La2GaSi2 (space group Immm); PET-MAD-S 1.6 (machine-learned potential); arithmetic mean of the Voigt and Reuss shear moduli 28.68 GPa; E_Hill 71.95 GPa; Voigt-Reuss-Hill Poisson ratio ν_VRH 0.254; longitudinal wave speed c_L in a polycrystal 3.911 km/s; isotropic aggregate V_S 2.245 km/s; θ_D from elastic constants 259.0 K
Mo₂RuNi (space group Pmm2); MACE-MPA-0 (machine-learned potential); arithmetic mean of the Voigt and Reuss shear moduli 69.78 GPa; E_Hill 190.8 GPa; relative energy vs. the P4/mmm polymorph 18.48 meV/atom; Voigt-Reuss-Hill Poisson ratio ν_VRH 0.367; longitudinal wave speed c_L in a polycrystal 5.644 km/s; isotropic aggregate V_S 2.586 km/s
MgZnHg₂SeTe₃ (space group Pmm2); MACE-MPA-0 (machine-learned potential); arithmetic mean of the Voigt and Reuss shear moduli 14.79 GPa; E_Hill 39.25 GPa; Voigt-Reuss-Hill Poisson ratio ν_VRH 0.327; longitudinal wave speed c_L in a polycrystal 3.095 km/s; isotropic aggregate V_S 1.569 km/s; θ_D from elastic constants 163.4 K
Zr₂Cd₃ (space group P4/nmm); GGA-PBEsol; arithmetic mean of the Voigt and Reuss shear moduli 38.75 GPa; E_Hill 101.7 GPa; second-order elastic constant C11 124.2 GPa; second-order elastic constant C12 69.96 GPa; second-order elastic constant C13 75.88 GPa; second-order elastic constant C33 122.8 GPa
Cd₄HgS₂Se₃ (space group R3m); PET-OMAD-S (machine-learned potential); arithmetic mean of the Voigt and Reuss shear moduli 14.79 GPa; E_Hill 40.65 GPa; second-order elastic constant C11 78.74 GPa; second-order elastic constant C12 43.44 GPa; second-order elastic constant C13 38.92 GPa; second-order elastic constant C33 83.76 GPa
NaSrScF6 (space group P312); GGA-PBEsol; arithmetic mean of the Voigt and Reuss shear moduli 22.94 GPa; E_Hill 60.00 GPa; second-order elastic constant C11 83.13 GPa; second-order elastic constant C12 41.62 GPa; second-order elastic constant C13 41.06 GPa; second-order elastic constant C33 60.84 GPa
GdSiO (space group C2/m); MACE-MPA-0 (machine-learned potential); arithmetic mean of the Voigt and Reuss shear moduli 66.33 GPa; E_Hill 167.3 GPa; Voigt-Reuss-Hill Poisson ratio ν_VRH 0.261; longitudinal wave speed c_L in a polycrystal 5.719 km/s; isotropic aggregate V_S 3.251 km/s; θ_D from elastic constants 412.4 K
KNa₂Au₃SbP (space group R3m); PET-OMat-S+D3(BJ) (machine-learned potential); arithmetic mean of the Voigt and Reuss shear moduli 13.06 GPa; E_Hill 34.87 GPa; second-order elastic constant C11 51.70 GPa; second-order elastic constant C12 27.83 GPa; second-order elastic constant C13 24.60 GPa; second-order elastic constant C33 59.00 GPa
SrCu2Te2 (space group I4/mmm); HSE12s+SOC (remark: doubtful: the cell is unstable against strain in DFT); arithmetic mean of the Voigt and Reuss shear moduli 10.91 GPa; E_Hill 30.38 GPa; second-order elastic constant C11 95.60 GPa; second-order elastic constant C12 11.30 GPa; second-order elastic constant C13 29.14 GPa; second-order elastic constant C33 91.88 GPa
Al₂SeSCl₂ (space group P-1); MACE-MPA-0+D3(BJ) (machine-learned potential); arithmetic mean of the Voigt and Reuss shear moduli 10.22 GPa; E_Hill 25.68 GPa; maximum zone-centre phonon frequency ω_max of the modelled cell 536.9 cm-1; formation energy referenced to the C2/m phases of AlSCl and AlSeCl -2.244 meV/atom; Voigt-Reuss-Hill Poisson ratio ν_VRH 0.257
Ti₂Ir₂RhPt₃ (space group Fmmm); PET-MAD-S 1.6 (machine-learned potential); arithmetic mean of the Voigt and Reuss shear moduli 154.7 GPa; E_Hill 382.7 GPa; maximum zone-centre phonon frequency ω_max of the modelled cell 231.5 cm-1; formation energy referenced to the P4/mmm phases of TiIrPt₂ and TiIrRh₂ -18.64 meV/atom; Voigt-Reuss-Hill Poisson ratio ν_VRH 0.237; longitudinal wave speed c_L in a polycrystal 5.187 km/s
MoRhPt (space group I4mm); PET-OMAD-S (machine-learned potential); arithmetic mean of the Voigt and Reuss shear moduli 123.7 GPa; E_Hill 320.5 GPa; second-order elastic constant C11 461.2 GPa; second-order elastic constant C12 110.7 GPa; second-order elastic constant C13 199.1 GPa; second-order elastic constant C33 417.4 GPa
PbSiS2Se2 (space group C2); GGA-PBEsol; arithmetic mean of the Voigt and Reuss shear moduli 8.63 GPa; E_Hill 21.65 GPa; Voigt-Reuss-Hill Poisson ratio ν_VRH 0.255; longitudinal wave speed c_L in a polycrystal 2.365 km/s; isotropic aggregate V_S 1.356 km/s
RbLiCdSeS (space group C222₁); PET-OMAD-S (machine-learned potential); arithmetic mean of the Voigt and Reuss shear moduli 12.01 GPa; E_Hill 30.87 GPa; maximum zone-centre phonon frequency ω_max of the modelled cell 350.8 cm-1; formation energy referenced to the I-4m2 phases of RbLiCdS₂ and RbLiCdSe₂ 3.122 meV/atom; Voigt-Reuss-Hill Poisson ratio ν_VRH 0.286; longitudinal wave speed c_L in a polycrystal 3.079 km/s
MgScAu₂Si₂ (space group P-6m2); MACE-MPA-0 (machine-learned potential); arithmetic mean of the Voigt and Reuss shear moduli 37.97 GPa; E_Hill 100.3 GPa; second-order elastic constant C11 170.7 GPa; second-order elastic constant C12 76.31 GPa; second-order elastic constant C13 67.44 GPa; second-order elastic constant C33 103.9 GPa
InSeS (space group P2₁/c); PET-OMat-S (machine-learned potential); arithmetic mean of the Voigt and Reuss shear moduli 14.50 GPa; E_Hill 36.48 GPa; Voigt-Reuss-Hill Poisson ratio ν_VRH 0.258; longitudinal wave speed c_L in a polycrystal 3.122 km/s; isotropic aggregate V_S 1.783 km/s; θ_D from elastic constants 195.7 K
Cs2CuAuBr6 (space group I4/mmm); MACE-MPA-0 (machine-learned potential); arithmetic mean of the Voigt and Reuss shear moduli 4.98 GPa; E_Hill 13.09 GPa; second-order elastic constant C11 20.90 GPa; second-order elastic constant C12 12.46 GPa; second-order elastic constant C13 3.68 GPa; second-order elastic constant C33 24.24 GPa
Ba₂PtO₄ (space group Cmmm); GGA-PBEsol; arithmetic mean of the Voigt and Reuss shear moduli 34.21 GPa; E_Hill 91.12 GPa; Voigt-Reuss-Hill Poisson ratio ν_VRH 0.332; longitudinal wave speed c_L in a polycrystal 4.523 km/s; isotropic aggregate V_S 2.270 km/s
BaCuBiSe3 (space group P21/m); PET-MAD-S 1.6 (machine-learned potential); arithmetic mean of the Voigt and Reuss shear moduli 21.43 GPa; E_Hill 54.51 GPa; Voigt-Reuss-Hill Poisson ratio ν_VRH 0.272; longitudinal wave speed c_L in a polycrystal 3.293 km/s; isotropic aggregate V_S 1.843 km/s; θ_D from elastic constants 200.3 K
LuGaSe₂ (space group R-3m); GGA-PBEsol; arithmetic mean of the Voigt and Reuss shear moduli 30.48 GPa; E_Hill 74.43 GPa; second-order elastic constant C11 84.29 GPa; second-order elastic constant C12 19.72 GPa; second-order elastic constant C13 28.49 GPa; second-order elastic constant C33 78.32 GPa
Li₂InAlS₂Se₂ (space group C2); PET-OMat-S (machine-learned potential); arithmetic mean of the Voigt and Reuss shear moduli 18.24 GPa; E_Hill 46.98 GPa; Voigt-Reuss-Hill Poisson ratio ν_VRH 0.288; longitudinal wave speed c_L in a polycrystal 4.275 km/s; isotropic aggregate V_S 2.334 km/s; θ_D from elastic constants 270.9 K
In₆AlSb₇ (space group R3m); PET-OMat-S (machine-learned potential); arithmetic mean of the Voigt and Reuss shear moduli 17.74 GPa; E_Hill 46.58 GPa; second-order elastic constant C11 69.59 GPa; second-order elastic constant C12 30.48 GPa; second-order elastic constant C13 24.50 GPa; second-order elastic constant C33 74.77 GPa
Sr2CuAg (space group P4/mmm); PET-OMAD-S (machine-learned potential); arithmetic mean of the Voigt and Reuss shear moduli 16.82 GPa; E_Hill 42.87 GPa; second-order elastic constant C11 53.52 GPa; second-order elastic constant C12 20.14 GPa; second-order elastic constant C13 21.04 GPa; second-order elastic constant C33 53.73 GPa
Rb2AgIrCl6 (space group I4/m); PET-MAD-S 1.6 (machine-learned potential); arithmetic mean of the Voigt and Reuss shear moduli 6.76 GPa; E_Hill 19.01 GPa; second-order elastic constant C11 48.54 GPa; second-order elastic constant C12 22.38 GPa; second-order elastic constant C13 30.68 GPa; second-order elastic constant C33 41.93 GPa